Calculated properties

crystal & space group & case & theory & remark & result \\
\hline
Ca2CdBi2 & Cmc2_1, no. 36 & - & HSE06 & - & calculated energy band gap 0.33 eV \\
GdMnSi & P4/nmm & neutral Si vacancy, 24-atom cell, from the pure elements & HSE06 & doubtful: it includes the strain energy of another functional's geometry & E_f 2.42 eV \\
Ta4Mo3 & C2/m & (100) surface, 10.1 Å film & r2SCAN+rVV10 & - & calculated energy band gap 0.00 eV \\
Y2PtSi3 & P6/mmm & Ge substituting for Si, 1 in 12 & PET-OMat-S (machine-learned potential) & - & energy of substitution 0.28 eV \\
Hf2FeIn(110) slab & P4/mmm, no. 123 & 8.6 Å thick film & WC & doubtful: it includes the strain energy of another functional's geometry & γ_surf 1.66 J/m² \\
BaCu2O2 & I4_1/amd, no. 141 & Zr substituting for Cu, 1 in every 12 substituted & r2SCAN+rVV10 & - & energy of substitution 0.13 eV \\
RuBiPb & Fdd2 & - & WC & - & density of electronic states g(E) within roughly 0.4 eV on either side of the Fermi level 0.775 states/eV per atom \\
Ta2W3TiC6 & P4mm & - & r2SCAN & - & density of electronic states g(E) within roughly 0.4 eV on either side of the Fermi level 0.386 states/eV per atom \\
Pt5NiCu4(110) slab & P4/mmm, no. 123 & 5.8 Å thick film & PBEsol & - & average nearest-neighbor distance 2.582 Å; slab thickness d between the centres of the outermost atoms 3.839 Å; minimum nearest-neighbour distance 2.533 Å \\
SrAuP & I4_1md, no. 109 & - & PBEsol & - & cell volume per atom 22.5 Å^3/atom \\
MnRhCoGa & F-43m & (110) surface, 8.2 Å film & HSE06 & - & density of electronic states g(E) within roughly 0.2 eV on either side of the Fermi level 0.363 states/eV per atom; spin polarisation in the vicinity of the Fermi level 8.11 %; maximum spin magnetic moment on a single atom 4.178 μ_B \\
CdGaSbSe(11-20) slab & R3m, no. 160 & 10.8 Å thick film & PBEsol & - & calculated energy band gap 1.04 eV \\
Hf5In3(110) slab & P4/mmm, no. 123 & 10.9 Å thick film & BLYP & - & work function 3.20 eV \\
Zn6SSe2Te3 & Cm & neutral S-on-Te antisite (site 2 of 3), 24-atom cell, from the pure elements & MACE-MPA-0 (machine-learned potential) & - & E_f -0.51 eV \\
CoAg3Cu2(100) slab & C2/m, no. 12 & 16.4 Å thick film & HSE06 & doubtful: it includes the strain energy of another functional's geometry & γ_surf 1.07 J/m² \\
HfTiNi4 & F-43m & neutral Hf-on-Ti antisite, 24-atom cell & r2SCAN+SOC & - & density of electronic states g(E) within roughly 0.4 eV on either side of the Fermi level 0.917 states/eV per atom \\
Au8ZnAl2 & P-1 & (001) surface, 13.2 Å film & r2SCAN+SOC & doubtful: it includes the strain energy of another functional's geometry & γ_surf 0.98 J/m² \\
U2SbN2 & P-3m1, no. 164 & S substituting for Sb, 1 in every 6 substituted & PBEsol & - & length of lattice vector a 3.809 Å; c-axis lattice parameter 7.020 Å; doped-site bond distance d_avg, averaged over the 18 nearest neighbours 3.402 Å; ΔV/V (per-atom volumes) -1.905 % \\
Sr2BiF2(101) slab & I4/mmm, no. 139 & 3.9 Å thick film & r2SCAN & - & density of electronic states g(E) within roughly 0.2 eV on either side of the Fermi level 0.385 states/eV per atom \\
Pd4Se2Te3S3 & P1, no. 1 & - & MS-PBEl & - & calculated energy band gap 0.00 eV \\
ScIn2GaN4 & Cm, no. 8 & Zr substituting for Sc, 1 in every 4 substituted & PBEsol & - & calculated widest gap in the density of states around E_F 0.940 eV; calculated electronic gap between occupied and empty levels 0.000 eV \\
MgBe2P2(10-11) slab & P-3m1, no. 164 & 14.0 Å thick film & HSEsol & - & E_vac − E_CBM 3.02 eV \\
CaNiIn2 & - & (001) film, about 8 Å thick, with Al for the outermost In & HSE06 & doubtful & density of electronic states g(E) within roughly 0.2 eV on either side of the Fermi level 0.443 states/eV per atom \\
Zr3Fe2Ir(110) slab & P4/mmm, no. 123 & 9.0 Å thick film & r2SCAN & - & work function 3.99 eV \\
Ca5GaGe2 & I4/mcm, no. 140 & neutral Ge antisite on the Ga site, pure-element reservoirs, 32-atom supercell & r2SCAN & - & E_f -0.89 eV \\
Cd6SSe4Te & Cm, no. 8 & - & PBEsol & - & calculated widest gap in the density of states around E_F 0.350 eV; calculated electronic gap between occupied and empty levels 0.350 eV \\
MgHfPtPd(110) slab & F-43m, no. 216 & 6.8 Å thick film & PBEsol & - & density of electronic states g(E) within roughly 0.2 eV on either side of the Fermi level 0.623 states/eV per atom \\
Ta3MnRu2 & - & film with its surfaces parallel to the (110) planes, about 9 Å thick, with iron in place of the outermost manganese & r2SCAN & - & work function 4.64 eV \\
MgZrPdZn & F-43m, no. 216 & - & r2SCAN & - & length of lattice vector a 6.516 Å \\
AgBi2S3Cl(010) slab & P2_1/m, no. 11 & 6.0 Å thick film & LAK & - & ionisation energy 5.58 eV \\
Hf2TiSe4Te2 & Cm, no. 8 & - & PET-OMat-S (machine-learned potential) & doubtful: it includes the strain energy of another functional's geometry & formation enthalpy -1.09 eV/atom \\
Sc4TiAl3 & P4/mmm, no. 123 & neutral Ti monovacancy, supercell size: 32 atoms & MS-B86bl & - & density of electronic states g(E) within roughly 0.4 eV on either side of the Fermi level 0.576 states/eV per atom; spin polarisation in the vicinity of the Fermi level -0.12 %; net spin magnetisation per cell 9.471 μ_B; maximum spin magnetic moment on a single atom 1.571 μ_B \\